Computed values

## F-43m ZnS(110) on P63/mmc LiO(0001), fit 2
r2SCAN+rVV10 with HSE06 band edges results
E_v(ZnS) - E_v(LiO): -0.631 eV
E_c(ZnS) - E_c(LiO): -1.59 eV

## P-4m2 InGaAs2(112) [zincblende (110)] on Pnma LaYO3(001), fit 4
r2SCAN+rVV10 results
ideal work of separation: 1.40 J m-2
d_min (film–substrate): 1.90 Å

## ZnGa2O4(111) with a 6H SiC(0001)A overlayer, coincidence cell 2
r2SCAN+rVV10 results
ideal work of separation: 6.40 J m-2
d_min (film–substrate): 1.71 Å

## WSe2(0001)/CaF2(111) junction
r2SCAN+rVV10 with HSE06 band edges results
E_v(WSe2) - E_v(CaF2): 4.50 eV
E_c(WSe2) - E_c(CaF2): -3.58 eV

## cubic spinel ZnGa2O4
DFT (r2SCAN) results
magnetization M: 0.00 μB/atom

## CoO(100) with a CuS2(100) overlayer
r2SCAN+rVV10 results
d_min (film–substrate): 2.37 Å
interface dipole: 1.69 eV

## ZnxCd1−xSe (x = 0.3125)/Zn0.25Cd0.75S0.875Se0.125, strained to InP (001)
HSE06 with spin–orbit coupling results
E_c(Zn0.25Cd0.75S0.875Se0.125) - E_c(Zn0.3125Cd0.6875Se): 0.0645 eV
E_v(Zn0.3125Cd0.6875Se) - E_v(Zn0.25Cd0.75S0.875Se0.125): 0.443 eV
calculated E_g(Zn0.3125Cd0.6875Se): 1.56 eV
calculated E_g(Zn0.25Cd0.75S0.875Se0.125): 2.06 eV

## PtSeTe on ZrSSe
HSE06 with r2SCAN's spin-orbit shift results
remark: unreliable, as it has next to no gap
calculated E_g(ZrSSe): 1.38 eV
calculated E_g(PtSeTe): 1.13 eV

## C2/m NbAs2(20-1) on Fm-3m TiN(100)
r2SCAN+rVV10 results
ideal work of separation: 1.39 J m-2
d_min (film–substrate): 2.71 Å
work function of NbAs2 minus that of TiN: 2.40 eV

## cubic GaN(110) with a PtCoO2(01-12) overlayer
r2SCAN+rVV10 results
remark: this method failed a lab check: work of separation
ideal work of separation: 1.75 J m-2

## Pt(001)/TiO2(101) (rutile type)
r2SCAN+rVV10 results
remark: this method failed a lab check: a work of adhesion's change between two substrates
ideal work of separation: 1.42 J m-2
work of adhesion W_ad (at most 2γ_metal): 1.42 J m-2
angle of contact: 116 °

## MAX-phase Ti2GaN
DFT (r2SCAN) results
G-modulus: 121 GPa
elastic modulus (E): 294 GPa

## MoSe2 on PtTeSe
HSE06 with r2SCAN's spin-orbit shift results
calculated E_g(PtTeSe): 1.13 eV
calculated E_g(MoSe2): 1.79 eV

## Rb2HgO2(001)/CaS(100) junction, coincidence cell 2
r2SCAN+rVV10 with HSE06 band edges results
E_v(Rb2HgO2) - E_v(CaS): 0.304 eV
E_c(Rb2HgO2) - E_c(CaS): 0.302 eV

## Pt(110)/Ca3SiO(100)
r2SCAN+rVV10 with HSE06 band edges results
remark: this method failed a lab check: a barrier's change between two metals on one substrate
n-type Schottky barrier height: 0.540 eV
p-type Schottky barrier height: 0.0137 eV

## K2SO4(010) with a Sr3SnO(110) overlayer
r2SCAN+rVV10 results
d_min (film–substrate): 2.68 Å
interface dipole: 0.537 eV